Computed values

Q: What does r²SCAN give for Th3P4-type hafnium(IV) nitride (321)?
A: The specific surface energy is 2.10 J/m².

Q: What does GGA-PBEsol give for MnP-type nickel monosilicide (111) in Pnma (spin-restricted)?
A: The specific surface energy is 1.94 J/m².

Task: estimate the r²SCAN result for Ba23HgSb8(BO3)8 (11-22) in P3m1 (remark: may be polar).
Answer: specific surface energy 0.63 J/m²

Task: estimate the GGA-PBEsol result for NdThNi4 (10-12) in P6/mmm (spin-restricted).
Answer: specific surface energy 1.36 J/m²

Q: What does r²SCAN give for the (20-1) surface of yttrium aluminium monoclinic (YAM)?
A: The specific surface energy is 1.34 J/m².

Q: What does r²SCAN give for the (01-1) surface of Ba7Sr6Hg(O2)14 in P1 (remark: may be polar)?
A: The specific surface energy is 0.51 J/m².

Task: estimate the r²SCAN result for the (112) surface of IrGe2 in I41/acd.
Answer: specific surface energy 1.09 J/m²

Task: estimate the r²SCAN result for NiPd3Be4 (110) in P4/mmm (spin-restricted).
Answer: specific surface energy 1.90 J/m²